Simulation summary

## bare hexagonal La2O3(0001), surface O atom (bonded to La, and to Mo of the adsorbate; 1.8 Å above the adsorbate-free surface's top heavy atom) beside the adsorbed product of the step MoO2Cl2 → MoO2Cl* + Cl*, coverage 0.83 per nm²
r2SCAN on r2SCAN+rVV10 geometries results
remark: the product may have lower forms; a little less sure, as it converged slowly
Bader charge on core-ionised O, counting the hole's positive charge: -0.65 e

## α-cristobalite SiO2(101) with 4.9 single silanols per nm², O atom (in C7H19HfN2O; bonded to C and Hf; accepting an H bond from O) of the adsorbed product of the step O-Hf(NEtMe)3* + MeOH → O-Hf(NEtMe)2(OMe)* + HNEtMe (earlier: Hf(NEtMe)4 binds at O-H and loses NEtMe as HNEtMe), coverage 0.61 per nm²
r2SCAN on r2SCAN+rVV10 geometries results
remark: the product may have lower forms
O Bader charge (ground state): -1.23 e
Bader charge on core-ionised O, counting the hole's positive charge: -0.71 e
Bader electrons gained by the adsorbate upon core-hole creation (overestimates the charge transfer): 0.13

## monoclinic gallium oxide, C interstitial (C<sub>i</sub>), charge +2
DFT-r2SCAN results
q<sub>Bader</sub>(O) for one atom 2.9 Å from the defect center: -1.28 e
q<sub>Bader</sub>(Ga) for one atom 3.0 Å from the defect center: 1.91 e
q<sub>Bader</sub>(O) for one atom 3.1 Å from the defect center: -1.30 e
Ga QTAIM charge (single atom, 3.2 Å from the defect centre, lower-valued of 2 site types there): 1.91 e
Bader charge of one Ga atom 3.2 Å from the defect center (higher value of the 2 types at that distance): 2.00 e
q<sub>Bader</sub>(O) for one atom 3.2 Å from the defect center: -1.28 e

## bare amorphous InGaZnO<sub>4</sub> substrate, O atom (bonded to Ru, and to Zn of the surface) of intact adsorbed RuO4, coverage 0.86 per nm²
r2SCAN on r2SCAN+rVV10 geometries results
remark: one small patch, and a learned potential made the glass
O Bader charge (ground state): -0.69 e

## HfZrO<sub>4</sub> (HZO) (Pc, no. 7), H–C complex (H<sub>i</sub>–C<sub>O</sub>), polar orthorhombic phase, Hf and Zr in alternate (001) planes, charge +1, on the O site with 2 Zr at 2.04 to 2.16 Å and 1 Hf at 2.13 Å
DFT-r2SCAN results
q<sub>Bader</sub>(O) for one atom 3.8 Å from the defect center: -1.33 e
q<sub>Bader</sub>(Hf) for one atom 3.8 Å from the defect center: 2.67 e
q<sub>Bader</sub>(O) for one atom 4.4 Å from the defect center: -1.32 e
q<sub>Bader</sub>(O) for one atom 4.6 Å from the defect center: -1.32 e

## antiferrodistortive strontium titanate, La-on-Sr substitution (La<sub>Sr</sub>), charge +1
DFT-r2SCAN results
q<sub>Bader</sub>(O) for one atom 4.8 Å from the defect center: -1.30 e

## rutile tin dioxide (P4<sub>2</sub>/mnm, no. 136), Sb–In complex (Sb<sub>Sn</sub>–In<sub>Sn</sub>), charge 0, atom: O with 1 Sb at 1.96 Å, 1 Sn at 2.06 Å and 1 In at 2.19 Å, 2.0 Å from the defect
DFT-r2SCAN results
net Bader charge on O in the ground state: -1.28 e
Δq<sub>Bader</sub>(O) relative to the pristine bulk: 0.01 e

## clean α-Al<sub>2</sub>O<sub>3</sub>(0001) surface, surface O atom (bonded to H and 3 Al; donating an H bond to O; 0.1 Å below the adsorbate-free surface's top heavy atom) beside reacted EtCOOH (split into C3H5O2 (on Al) and H (on O)), coverage 0.73 per nm²
r2SCAN on r2SCAN+rVV10 geometries results
remark: other products may be lower
O Bader charge (ground state): -1.59 e
Bader charge on core-ionised O, counting the hole's positive charge: -0.94 e

## argutite (germanium dioxide), Sb-on-Ge substitution (Sb<sub>Ge</sub>), charge +1
DFT-r2SCAN results
O Bader charge averaged over 6 atoms located 2.0 Å from the center of the defect: -1.28 e
Ge Bader charge averaged over 2 atoms located 2.9 Å from the center of the defect: 2.59 e
O Bader charge averaged over 4 atoms located 3.3 Å from the center of the defect: -1.29 e
O Bader charge averaged over 3 atoms located 3.5 Å from the center of the defect: -1.29 e

## rutile TiO2 (P42/mnm), interstitial H, charge +1
DFT-r2SCAN results
O Bader charge averaged over 2 atoms located 5.0 Å from the center of the defect: -1.17 e

## gaseous bis(hexafluoroacetylacetonato)palladium (Pd(hfac)2), O atom (bonded to C and Pd; one of 4 alike), isolated molecule
r2SCAN on r2SCAN+rVV10 geometries results
O Bader charge (ground state): -1.06 e
Bader charge on core-ionised O, counting the hole's positive charge: -0.67 e

## gaseous ethanol (EtOH), O atom (bonded to H and C), isolated molecule
r2SCAN on r2SCAN+rVV10 geometries results
O Bader charge (ground state): -1.19 e
Bader charge on core-ionised O, counting the hole's positive charge: -0.85 e